Calculated properties

[rev-vdW-DF2] Cu(dmap)2 adsorbed on Al-terminated θ-CuAl2(001) precovered with 5.5 C2H5 per nm², 1.83 nm² cell, dmap: 1-dimethylamino-2-propoxide (remark: the surface itself rearranges; the layer rearranges into a higher form than its reference, and a lower one may exist; an adsorbed state may be short-lived; it may split as it lands): Bader charge on the adsorbate (net) = -2.11 e, ΔΦ (after minus before adsorption) = -0.92 eV, upper end of the adsorbate's harmonic vibrational spectrum = 3108 cm-1
[r2SCAN+rVV10] ethyl thiol on an unpassivated silver (111) surface, coverage 0.87 per nm², intact: Bader charge on the adsorbate (net, positive for electron loss) = 0.08 e, change in surface work function due to the adsorbate = -0.68 eV
[rev-vdW-DF2] CH2CC(O)O on Ir(100): Bader charge on the adsorbate (net) = -0.75 e, change in work function due to adsorption of one adsorbate per 1.19 nm² = 0.18 eV, upper end of the adsorbate's harmonic vibrational spectrum = 3057 cm-1
[rev-vdW-DF2] CH3CH(CH3)NC(CH2)NCH(CH3)CH3 adsorbate on the Co/Si-terminated CoSi2(110) facet: Bader charge on the adsorbate (net) = -1.42 e, change in work function due to adsorption of one adsorbate per 1.62 nm² = -1.00 eV, upper end of the adsorbate's harmonic vibrational spectrum = 3095 cm-1
[r2SCAN+rVV10] atomic N adsorbed on fluorinated bixbyite In2O3(111), with 10.1 F per nm², coverage 0.56 per nm² (remark: the gap nearly closes, so it's sensitive to the cell and method; one of several forms of this termination; a bond of the surface opens): Bader charge on the adsorbate (net, positive for electron loss) = -0.17 e, adsorption-induced vacuum level shift = -0.30 eV, adsorbate spin magnetic moment from Hirshfeld partitioning (absolute value) = 0.91 μB
[r2SCAN+rVV10] MoO2Cl2 adsorbed on GaN(0001) with 3/4 ML Cl (three Cl per four top Ga atoms), coverage 0.95 per nm², intact (remark: distant slab atoms move, so it may depend on the cell's size; the slab has an unscreened polarization field): Bader charge on the adsorbate (net, positive for electron loss) = -0.08 e, adsorption-induced vacuum level shift = 0.20 eV
[rev-vdW-DF2] H2 adsorbed on Ru(0001) precovered with 1.9 hfac per nm², 1.59 nm² cell, hfac: hexafluoroacetylacetonate: Bader charge on the adsorbate (net) = 0.02 e, ΔΦ (after minus before adsorption) = -0.05 eV, upper end of the adsorbate's harmonic vibrational spectrum = 2577 cm-1
[rev-vdW-DF2] Ru(CH3CH(CH2)CH3)Cl3 adsorbed on the Al/Ru-terminated RuAl(110) surface: Bader charge on the adsorbate (net) = -1.42 e, change in work function due to adsorption of one adsorbate per 1.01 nm² = -0.11 eV, upper end of the adsorbate's harmonic vibrational spectrum = 3014 cm-1
[rev-vdW-DF2] Al(CH2CHCH2)Cl(ads) on Ni2Al3(10-11) with Al termination: Bader charge on the adsorbate (net) = -1.66 e, change in work function due to adsorption of one adsorbate per 1.21 nm² = 0.30 eV, upper end of the adsorbate's harmonic vibrational spectrum = 3013 cm-1
[rev-vdW-DF2] Rh(acac)(cod) adsorbed on Rh(211) precovered with 5.6 Al per nm², 1.78 nm² cell, acac: acetylacetonate, cod: 1,5-cyclooctadiene (remark: it may split as it lands): Bader charge on the adsorbate (net) = -1.75 e, ΔΦ (after minus before adsorption) = -0.80 eV, upper end of the adsorbate's harmonic vibrational spectrum = 3069 cm-1
[rev-vdW-DF2] SiH4 adsorbed on Si-terminated Mo3Si(110) precovered with 17.7 F per nm², 1.35 nm² cell (remark: the surface itself rearranges; it may split as it lands): Bader charge on the adsorbate (net) = 0.02 e, ΔΦ (after minus before adsorption) = -0.03 eV, upper end of the adsorbate's harmonic vibrational spectrum = 2188 cm-1
[rev-vdW-DF2] CH3CH(CH3)NCCH3 adsorbed on Al/Cu-terminated η2-CuAl (001) (b < c < a axis convention): Bader charge on the adsorbate (net) = -0.93 e, change in work function due to adsorption of one adsorbate per 1.23 nm² = -0.69 eV, upper end of the adsorbate's harmonic vibrational spectrum = 3012 cm-1
[rev-vdW-DF2] CO adsorbed on the (110) face of molybdenum with an existing adlayer of 2.3 acac/nm², 1.75 nm² cell, acac: acetylacetonate (remark: the layer has a lower arrangement that the search missed): Bader charge on the adsorbate (net) = -0.68 e, ΔΦ (after minus before adsorption) = 0.06 eV, upper end of the adsorbate's harmonic vibrational spectrum = 1723 cm-1
[rev-vdW-DF2] H2 adsorbed on Si-terminated NiSi2(111) precovered with 7.8 H per nm², 1.15 nm² cell: Bader charge on the adsorbate (net) = -0.01 e, ΔΦ (after minus before adsorption) = -0.01 eV, upper end of the adsorbate's harmonic vibrational spectrum = 4287 cm-1
[rev-vdW-DF2] CH3 adsorbed on Si-terminated tetragonal MoSi2(112) precovered with 2.4 (CH3)3CN per nm², 1.65 nm² cell: Bader charge on the adsorbate (net) = -0.65 e, ΔΦ (after minus before adsorption) = -0.03 eV, upper end of the adsorbate's harmonic vibrational spectrum = 3053 cm-1
[rev-vdW-DF2] CH3C(CH3)NCHCHN(ads) on NiAl(100) with Al termination: Bader charge on the adsorbate (net) = -2.89 e, change in work function due to adsorption of one adsorbate per 1.0 nm² = -0.33 eV, upper end of the adsorbate's harmonic vibrational spectrum = 3047 cm-1